Q: What does GGA-PBE give for the orthorhombic ordered Hf0.5Ti0.5GeSi (110) surface (F222) (4.4 Å film)?
A: The mean nearest-neighbour distance is 2.486 angstrom, the film thickness (nucleus to nucleus) is 3.772 angstrom and the minimum interatomic distance is 2.433 angstrom.

Q: What does GGA-PBEsol give for a neutral hafnium vacancy (V(Hf)) in Hf2CSn MAX phase (P63/mmc) (32-atom cell, from the pure elements)?
A: The E_form is 4.2 eV.

Q: What does HSE03 give for a freestanding sheet of ordered BiSbSe1.5Te1.5?
A: The computed widest gap in the density of states around E_F is 1.148 eV and the computed gap between the highest occupied and lowest unoccupied levels is 1.148 eV.

Task: estimate the GGA-PBEsol result for the orthorhombic Si9C (100) surface (Imm2) (3.7 Å film).
Answer: mean nearest-neighbour distance 2.090 angstrom, film thickness (nucleus to nucleus) 2.632 angstrom and minimum interatomic distance 1.792 angstrom

Q: What does GGA-PBE give for the fcc Ni (111) surface (12.2 Å film)?
A: The mean nearest-neighbour distance is 2.472 angstrom, the film thickness (nucleus to nucleus) is 10.10 angstrom and the minimum interatomic distance is 2.465 angstrom.

Q: What does r²SCAN give for the monoclinic ordered Ta0.5Nb0.5As2 (010) surface (Cm) (5.1 Å film)?
A: The electron work function is 4.5 eV.

Task: estimate the GGA-PBE result for monoclinic Ga4Al2N4SbP (Cm).
Answer: average volume per atom 17 Å3/atom

Q: What does GGA-PBEsol give for the (010) surface of PtPdTe4 (C2/m) (4.0 Å film)?
A: The surface energy γ is 0.7 J/m^2.